{"formula": "cubic AlSb", "sg": "#216", "case": "H at the Sb position (HSb), defect charge -2, off-center H resembling an interstitial next to a vacancy, scattering by free carriers excluded, 1e20 defects per cm³", "xc": "HSE06 (partly with r2SCAN force constants) + T-matrix and Boltzmann transport", "remark": "the same calculation in r2SCAN missed its lab check on dopants that give free carriers; from a small supercell, whose images affect the defect strongly; rough, as an atom is too loosely held to be harmonic", "lattice thermal conductivity κL at 300 K in the mass-only approximation for defect scattering [W/m·K]": 32.9}
{"formula": "wurtzite AlN", "case": "Cd at the Al position (CdAl), q = -1, defect density 1×10²⁰ cm⁻³, without phonon-carrier scattering", "xc": "PBEsol (partly with r2SCAN force constants) + T-matrix and Boltzmann transport", "remark": "the same calculation in r2SCAN missed its lab check on dopants that give free carriers; the defect's scattering is probably a little low; from a small supercell, whose images affect the defect strongly", "300 K lattice thermal conductivity k⊥c [W/m·K]": 121, "κL ∥ c at 300 K [W/m·K]": 121}
{"formula": "3C-SiC", "sg": "F-43m", "case": "I on C's site, charge +3, no free-carrier scattering, 1e20 defects/cm³", "xc": "r2SCAN + T-matrix and Boltzmann transport", "remark": "this method missed its lab check on dopants that give free carriers; may not be converged in the phonon mesh", "lattice thermal conductivity κL at 300 K in the mass-only approximation for defect scattering [W/m·K]": 190}
{"formula": "zinc-blende InP", "sg": "F-43m", "case": "Ge on P's site, charge -1, no free-carrier scattering, 1e20 defects/cm³", "xc": "r2SCAN + T-matrix and Boltzmann transport", "remark": "this method missed its lab check on dopants that give free carriers; the defect's scattering is probably a little low", "lattice thermal conductivity at 300 K with defect scattering from force-constant changes only [W/m·K]": 47.1}
{"formula": "zinc blende AlAs", "sg": "#216", "case": "Cu at the Al position (CuAl), q = -2, defect density 1×10²⁰ cm⁻³, without phonon-carrier scattering", "xc": "PBEsol (partly with r2SCAN force constants) + T-matrix and Boltzmann transport", "remark": "the same calculation in r2SCAN missed its lab check on dopants that give free carriers; the defect's scattering is probably a little low", "lattice contribution to thermal conductivity at 300 K including boundary scattering with Lb = 20 nm [W/m·K]": 6.14, "lattice contribution to thermal conductivity at 300 K including boundary scattering with Lb = 100 nm [W/m·K]": 12.7, "lattice contribution to thermal conductivity at 300 K including boundary scattering with Lb = 1000 nm [W/m·K]": 24.0}
{"formula": "zinc blende GaAs", "case": "Na at the Ga position (NaGa), defects of charge -2, ignoring scattering from mobile carriers", "xc": "PBEsol (partly with r2SCAN force constants) + T-matrix and Boltzmann transport", "remark": "the same calculation in r2SCAN missed its lab check on dopants that give free carriers; the defect's scattering is probably a little low; rough, as an atom is too loosely held to be harmonic", "lattice thermal conductivity (LTC) with 1 × 10^17 defects/cm^3 at T = 300 K [W/m·K]": 35.7, "lattice thermal conductivity (LTC) with 1 × 10^18 defects/cm^3 at T = 300 K [W/m·K]": 34.3, "phonon contribution to the thermal conductivity at 300 K with 1 × 10¹⁹ defects per cm³ [W/m·K]": 27.8, "κ_latt(300 K) at a defect concentration of 1×10²⁰ cm⁻³ [W/m·K]": 15.8, "lattice thermal conductivity κL (300 K, 1e21 defects/cm³) [W/m·K]": 5.71}
{"formula": "diamond cubic Si", "sg": "Fd-3m", "case": "Al on Si's site, charge -1, no free-carrier scattering, 1e20 defects/cm³", "xc": "r2SCAN + T-matrix and Boltzmann transport", "remark": "this method missed its lab check on dopants that give free carriers", "lattice thermal conductivity κL at 300 K in the mass-only approximation for defect scattering [W/m·K]": 165, "lattice thermal conductivity at 300 K with defect scattering from force-constant changes only [W/m·K]": 135}
{"formula": "c-BN", "case": "P at an interstitial site (P_i), q = +3, defect density 1×10²⁰ cm⁻³, without phonon-carrier scattering", "xc": "PBEsol (partly with r2SCAN force constants) + T-matrix and Boltzmann transport", "remark": "the same calculation in r2SCAN missed its lab check on dopants that give free carriers; the defect's scattering is probably a little low; from a small supercell, whose images affect the defect strongly", "lattice thermal conductivity at 300 K with defect scattering from force-constant changes only (defect mass neglected) [W/m·K]": 340}
{"formula": "baddeleyite (ZrO2)", "case": "V_Zr, charge state -4, free-carrier scattering neglected, directionally averaged", "xc": "HSE06 (partly with r2SCAN force constants) + T-matrix and Boltzmann transport", "remark": "the same calculation in r2SCAN missed its lab check on dopants that give free carriers; the defect's scattering is probably a little low; the change in the bonds probably reaches beyond the atoms calculated; the host's anharmonic force constants fit less well than usual; a lower structure may have been missed; this charge state may not be the stable one", "lattice thermal conductivity (LTC) with 1 × 10^17 defects/cm^3 at T = 300 K [W/m·K]": 11.1, "lattice thermal conductivity (LTC) with 1 × 10^18 defects/cm^3 at T = 300 K [W/m·K]": 11.0, "phonon contribution to the thermal conductivity at 300 K with 1 × 10¹⁹ defects per cm³ [W/m·K]": 10.3, "κ_latt(300 K) at a defect concentration of 1×10²⁰ cm⁻³ [W/m·K]": 7.11, "lattice thermal conductivity κL (300 K, 1e21 defects/cm³) [W/m·K]": 3.19}
{"formula": "wurtzite GaN", "sg": "#186", "case": "In at the Ga position (InGa), charge state 0, defect concentration 1×10²⁰ cm⁻³, orientational average", "xc": "PBEsol (partly with r2SCAN force constants) + T-matrix and Boltzmann transport", "remark": "the same calculation in r2SCAN missed its lab check", "lattice thermal conductivity κL at 300 K in the mass-only approximation for defect scattering [W/m·K]": 163, "lattice thermal conductivity at 300 K with defect scattering from force-constant changes only [W/m·K]": 189}
{"formula": "ZnInGaO4", "sg": "R3m", "case": "vacancy on O's site, ordered model, (1 Ga + 3 In)-coordinated O site, neutral, 1e20 defects/cm³", "xc": "PBEsol (partly with r2SCAN force constants) + T-matrix and Boltzmann transport", "remark": "the same calculation in r2SCAN missed its lab check; the real, disordered material conducts heat much less well; a lower structure may have been missed; this charge state may not be the stable one", "300 K lattice thermal conductivity k⊥c [W/m·K]": 17.4, "κL ∥ c at 300 K [W/m·K]": 13.4}
{"formula": "zinc-blende GeSi", "sg": "F-43m", "case": "Ni on Ge's site, ordered model, neutral, 1e20 defects/cm³", "xc": "r2SCAN + T-matrix and Boltzmann transport", "remark": "this method missed its lab check; rough, as its electronic state depends on the k-points; the real, disordered material conducts heat much less well", "lattice thermal conductivity κL at 300 K in the mass-only approximation for defect scattering [W/m·K]": 120, "lattice thermal conductivity at 300 K with defect scattering from force-constant changes only [W/m·K]": 24.3}
{"formula": "cubic MgO", "sg": "#225", "case": "Nb at the Mg position (NbMg), q = +3, defect density 1×10²⁰ cm⁻³, without phonon-carrier scattering", "xc": "r2SCAN + T-matrix and Boltzmann transport", "remark": "this method missed its lab check on dopants that give free carriers; the defect's scattering is probably a little low", "lattice contribution to thermal conductivity at 300 K including boundary scattering with Lb = 20 nm [W/m·K]": 14.9, "lattice contribution to thermal conductivity at 300 K including boundary scattering with Lb = 100 nm [W/m·K]": 22.2, "lattice contribution to thermal conductivity at 300 K including boundary scattering with Lb = 1000 nm [W/m·K]": 29.6}
{"formula": "beta-Ga2O3", "sg": "#12", "case": "Li at an interstitial site (Li_i), charge state +1, free-carrier scattering neglected, defect concentration 1×10²⁰ cm⁻³, lattice parameters b < c < a", "xc": "PBEsol (partly with r2SCAN force constants) + T-matrix and Boltzmann transport", "remark": "the same calculation in r2SCAN missed its lab check on dopants that give free carriers; the defect's scattering is probably a little low", "κL along a at 300 K [W/m·K]": 11.2, "b-axis lattice thermal conductivity κ_lat at 300 K [W/m·K]": 18.4, "κph (⊥ ab, T = 300 K) [W/m·K]": 14.7}
{"formula": "diamond (C)", "case": "Cl at an interstitial site (Cl_i), q = -1, defect density 1×10²⁰ cm⁻³, without phonon-carrier scattering", "xc": "PBEsol (partly with r2SCAN force constants) + T-matrix and Boltzmann transport", "remark": "the same calculation in r2SCAN missed its lab check on dopants that give free carriers; from a small supercell, whose images affect the defect strongly", "lattice contribution to thermal conductivity at 300 K including boundary scattering with Lb = 20 nm [W/m·K]": 59.7, "lattice contribution to thermal conductivity at 300 K including boundary scattering with Lb = 100 nm [W/m·K]": 147, "lattice contribution to thermal conductivity at 300 K including boundary scattering with Lb = 1000 nm [W/m·K]": 275}
{"formula": "beta-Si3N4", "sg": "P63/m", "case": "Be on Si's site, charge -2, no free-carrier scattering, averaged over directions", "xc": "HSE06 (partly with r2SCAN force constants) + T-matrix and Boltzmann transport", "remark": "the same calculation in r2SCAN missed its lab check on dopants that give free carriers; the defect's scattering is probably a little low; the change in the bonds probably reaches beyond the atoms calculated; this method makes the pure crystal's conductivity far too high", "lattice thermal conductivity (LTC) with 1 × 10^17 defects/cm^3 at T = 300 K [W/m·K]": 204, "lattice thermal conductivity (LTC) with 1 × 10^18 defects/cm^3 at T = 300 K [W/m·K]": 204, "phonon contribution to the thermal conductivity at 300 K with 1 × 10¹⁹ defects per cm³ [W/m·K]": 197, "κ_latt(300 K) at a defect concentration of 1×10²⁰ cm⁻³ [W/m·K]": 160, "lattice thermal conductivity κL (300 K, 1e21 defects/cm³) [W/m·K]": 84.6}
{"formula": "α-Al2O3", "sg": "#167", "case": "Pt at the Al position (PtAl), q = +1, defect density 1×10²⁰ cm⁻³, without phonon-carrier scattering, orientational average", "xc": "r2SCAN + T-matrix and Boltzmann transport", "remark": "this method missed its lab check on dopants that give free carriers; the defect's scattering is probably a little low", "lattice contribution to thermal conductivity at 300 K including boundary scattering with Lb = 20 nm [W/m·K]": 10.6, "lattice contribution to thermal conductivity at 300 K including boundary scattering with Lb = 100 nm [W/m·K]": 15.5, "lattice contribution to thermal conductivity at 300 K including boundary scattering with Lb = 1000 nm [W/m·K]": 21.3}
{"formula": "bixbyite In2O3", "sg": "#206", "case": "Al at the In position (AlIn), indium site of S6 point symmetry, charge q = +2, scattering from mobile carriers omitted", "xc": "PBEsol (partly with r2SCAN force constants) + T-matrix and Boltzmann transport", "remark": "the same calculation in r2SCAN missed its lab check on dopants that give free carriers; the defect's scattering is probably a little low; rough, as an atom is too loosely held to be harmonic", "lattice thermal conductivity (LTC) with 1 × 10^17 defects/cm^3 at T = 300 K [W/m·K]": 12.8, "lattice thermal conductivity (LTC) with 1 × 10^18 defects/cm^3 at T = 300 K [W/m·K]": 12.7, "phonon contribution to the thermal conductivity at 300 K with 1 × 10¹⁹ defects per cm³ [W/m·K]": 12.1, "κ_latt(300 K) at a defect concentration of 1×10²⁰ cm⁻³ [W/m·K]": 9.11}
{"formula": "monoclinic HfO2", "sg": "#14", "case": "F at the O position (FO), three-coordinate oxygen site, charge state +1, defect density 1 × 10^20 cm^-3, without electron-phonon scattering, orientationally averaged", "xc": "r2SCAN + T-matrix and Boltzmann transport", "remark": "this method missed its lab check on dopants that give free carriers; the defect's scattering is probably a little low; the host's anharmonic force constants fit less well than usual", "lattice thermal conductivity at 300 K with defect scattering from force-constant changes only [W/m·K]": 12.6}
{"formula": "zincite (ZnO)", "case": "Ga at the Zn position (GaZn), charge state +1, free-carrier scattering neglected, directionally averaged", "xc": "r2SCAN + T-matrix and Boltzmann transport", "remark": "this method missed its lab check on dopants that give free carriers; the defect's scattering is probably a little low", "lattice thermal conductivity (LTC) with 1 × 10^17 defects/cm^3 at T = 300 K [W/m·K]": 48.1, "lattice thermal conductivity (LTC) with 1 × 10^18 defects/cm^3 at T = 300 K [W/m·K]": 48.0, "phonon contribution to the thermal conductivity at 300 K with 1 × 10¹⁹ defects per cm³ [W/m·K]": 47.6, "κ_latt(300 K) at a defect concentration of 1×10²⁰ cm⁻³ [W/m·K]": 44.1, "lattice thermal conductivity κL (300 K, 1e21 defects/cm³) [W/m·K]": 28.7}
{"formula": "cubic BAs", "sg": "#216", "case": "P at the As position (PAs), with 1 × 10²⁰ cm⁻³ of charge-neutral defects", "xc": "HSE06 (partly with r2SCAN force constants) + T-matrix and Boltzmann transport", "remark": "the same calculation in r2SCAN missed its lab check", "lattice thermal conductivity κL at 300 K in the mass-only approximation for defect scattering [W/m·K]": 282, "lattice thermal conductivity at 300 K with defect scattering from force-constant changes only [W/m·K]": 1080}
{"formula": "zinc blende InAs", "sg": "#216", "case": "B at the As position (BAs), q = -2, defect density 1×10²⁰ cm⁻³, without phonon-carrier scattering", "xc": "HSE06 (partly with r2SCAN force constants) + T-matrix and Boltzmann transport", "remark": "the same calculation in r2SCAN missed its lab check on dopants that give free carriers", "lattice thermal conductivity κL at 300 K in the mass-only approximation for defect scattering [W/m·K]": 24.2}
{"formula": "zinc blende GaP", "sg": "#216", "case": "Sn at the P position (SnP), q = -1, defect density 1×10²⁰ cm⁻³, without phonon-carrier scattering", "xc": "PBEsol (partly with r2SCAN force constants) + T-matrix and Boltzmann transport", "remark": "the same calculation in r2SCAN missed its lab check on dopants that give free carriers; the defect's scattering is probably a little low", "lattice contribution to thermal conductivity at 300 K including boundary scattering with Lb = 20 nm [W/m·K]": 6.17, "lattice contribution to thermal conductivity at 300 K including boundary scattering with Lb = 100 nm [W/m·K]": 12.4, "lattice contribution to thermal conductivity at 300 K including boundary scattering with Lb = 1000 nm [W/m·K]": 22.0}